Simulation summary

crystal  space group  case  theory  remark  result
Si3N4/Si(001) interface  -  N atom (bonded to 3 Si at 1.75 to 1.79 Å; 2.9 Å from the defect's centre; 2.9 Å into the amorphous Si3N4 from the interface) at interstitial H (charge +1; 1.5 Å into the amorphous Si3N4 from the interface) in a stack  r2SCAN ΔSCF on HSE06 geometries  atoms' shifts narrowly missed their lab check; one small model of the interface  core-level N 1s binding-energy shift (relative to the mean line inside the amorphous Si3N4 without the defect) 0.81 eV
beta-Si3N4  P63/m  Sn(Si), charge 0, atom: N with 3 Si at 1.75 to 1.76 Å, 3.0 Å from the defect  PBEsol ΔSCF on r2SCAN geometries  such values missed their lab check  core-level N 1s binding-energy shift (relative to the same site in the perfect crystal) 0.23 eV; core-level N 1s binding-energy shift (relative to the mean over N's sites in the perfect crystal) 0.33 eV
distorted cubic TaN(100) without adsorbates  -  N atom (in N2; bonded to N) of reacted N2O (split into N2 (on Ta) and O (on Ta)), coverage 0.65 × 10¹⁴ cm⁻²  RPBE ΔSCF on r2SCAN+rVV10 geometries  not checked against measurements; the thin slab distorts; the surface is metastable, as it has a lower form; the slab is probably too thin, so it may be 0.4 eV off; other products may be lower  core-level N 1s binding-energy shift (relative to N bonded to N and O in gaseous N2O, after adding the adsorbate-free surface's work function) -9.99 eV
pristine TiN(100)  -  N atom (bonded to N) of intact adsorbed N2, coverage 0.86 × 10¹⁴ cm⁻²  r2SCAN ΔSCF on r2SCAN+rVV10 geometries  not checked against measurements  core-level N 1s binding-energy shift (relative to N bonded to N in gaseous N2, after adding the adsorbate-free surface's work function) -7.59 eV; initial-state part of the N 1s shift (relative to N bonded to N in gaseous N2, after adding the adsorbate-free surface's work function) -0.64 eV; final-state (screening) part of the N 1s shift (relative to N bonded to N in gaseous N2, after adding the adsorbate-free surface's work function) -6.95 eV
Ir(111), with a quarter layer of O in fcc hollows (2×2)  -  N atom (bonded to H and 2 C, and to Ir of the surface) of intact adsorbed HNMe2, coverage 0.98 per nm²  RPBE ΔSCF on r2SCAN+rVV10 geometries  not checked against measurements  core-level N 1s binding-energy shift (relative to N bonded to H and 2 C in gaseous HNMe2, after adding the adsorbate-free surface's work function) 0.53 eV
clean W(110)  -  N atom (bonded to 2 C and Hf, and to W of the surface; one of 3 alike) of intact adsorbed Hf(NMe2)4, coverage 0.88 × 10¹⁴ cm⁻²  r2SCAN ΔSCF on r2SCAN+rVV10 geometries  not checked against measurements; at best metastable, as a reacted form is lower  core-level N 1s binding-energy shift (relative to N bonded to 2 C and Hf in gaseous Hf(NMe2)4, after adding the adsorbate-free surface's work function) 0.66 eV; initial-state part of the N 1s shift (relative to N bonded to 2 C and Hf in gaseous Hf(NMe2)4, after adding the adsorbate-free surface's work function) 2.78 eV; final-state (screening) part of the N 1s shift (relative to N bonded to 2 C and Hf in gaseous Hf(NMe2)4, after adding the adsorbate-free surface's work function) -2.12 eV
1 ML H(fcc)/Ru(0001)  -  N atom (bonded to 2 C and Zr; one of 3 alike) of intact adsorbed Zr(NMe2)4, coverage 0.99 × 10¹⁴ cm⁻²  RPBE ΔSCF on r2SCAN+rVV10 geometries  not checked against measurements; partly dissociated, with a bond stretched by over 18%; a bond of the surface opens; the hole is probably overscreened in this small cell; a charge-transfer final state, so the main line may lie higher  core-level N 1s binding-energy shift (relative to N bonded to 2 C and Zr in gaseous Zr(NMe2)4, after adding the adsorbate-free surface's work function) -0.36 eV
OH-terminated amorphous SiO2 (4.1 OH nm⁻²)  -  N atom (in a molecule with no bond to the surface; bonded to H, C and Si) of intact adsorbed SiH2(NHtBu)2, coverage 0.69 × 10¹⁴ cm⁻²  HSE06 ΔSCF on r2SCAN+rVV10 geometries  not checked against measurements; one small patch, and a learned potential made the glass; the surface is metastable, as it has a lower form  core-level N 1s binding-energy shift (relative to N bonded to H, C and Si in gaseous SiH2(NHtBu)2) -0.12 eV
clean (001)-oriented C54 TiSi2 surface  -  N atom (bonded to 3 H, and to Ti of the surface) of intact adsorbed NH3, coverage 0.64 × 10¹⁴ cm⁻²  r2SCAN ΔSCF on r2SCAN+rVV10 geometries  not checked against measurements; the thin slab distorts; the surface is metastable, as it has a lower form  core-level N 1s binding-energy shift (relative to N bonded to 3 H in gaseous NH3, after adding the adsorbate-free surface's work function) -0.97 eV; initial-state part of the N 1s shift (relative to N bonded to 3 H in gaseous NH3, after adding the adsorbate-free surface's work function) 2.19 eV; final-state (screening) part of the N 1s shift (relative to N bonded to 3 H in gaseous NH3, after adding the adsorbate-free surface's work function) -3.16 eV
Si  -  (N(Si)–C(i)) defect complex, charge +1, atom: N with 3 Si at 1.70 to 1.80 Å, part of the defect  r2SCAN ΔSCF  such values missed their lab check; one k-point can split like atoms by about 0.3 eV  core-level N 1s binding-energy shift (relative to N on Si's site at charge -1) 0.79 eV; initial-state part of the N 1s shift (relative to N on Si's site at charge -1) 0.49 eV; final-state (screening) part of the N 1s shift (relative to N on Si's site at charge -1) 0.30 eV
GaN  -  (H(i)–N(i)) defect complex, charge 0, atom: N with 1 N at 1.44 Å and 2 Ga at 1.86 Å, bonded to the defect's own N  PBEsol ΔSCF on r2SCAN geometries  such values missed their lab check  core-level N 1s binding-energy shift (relative to the perfect crystal) -0.07 eV
h-BN  -  O(N), at the measured lattice, charge +1, atom: N with 3 B at 1.41 to 1.47 Å, 2.5 Å from the defect  PBEsol ΔSCF on r2SCAN geometries  such values missed their lab check  core-level N 1s binding-energy shift (relative to the perfect crystal) 1.34 eV